Computed values

## clean Si(111)(2×2), adatom–rest-atom model, surface Si atom (bonded to 3 Si, and to B of the adsorbate; 1.2 Å below the adsorbate-free surface's top heavy atom) beside reacted BCl3 (split into BCl2 (on Si) and Cl (on Si)), 0.65 nm⁻² coverage
HSE06 ΔSCF on r²SCAN+rVV10 geometries results
remark: its lab check passed, but had no case like this; the real surface's full reconstruction is left out; other products may be lower
Si 2p3/2 binding energy (referenced to the vacuum level of the adsorbate-free surface, calibrated to one measured line): 103.97 eV
Si 2p3/2 core-level shift with respect to the substrate line: -0.14 eV